Calculated properties

formula & system & functional & remark & isotropic hyperfine parameter a(⁶⁹Ga) [MHz] & ⁶⁹Ga anisotropic hyperfine parameter b (A∥ = a + 2b) [MHz] \\
\hline
GaN (gallium mononitride) & (N$_{i}$–N$_{i}$) defect complex, charge +1, spin 1/2, about C1 symmetry, nucleus: Ga with 4 N at 1.85 to 2.01 Å and 2 Ga at 2.72 to 2.73 Å, 1.85 Å from the atom with the most spin & PBEsol on HSE06 geometries & the isotropic part lacks core polarization & 71.6 & 3.58 \\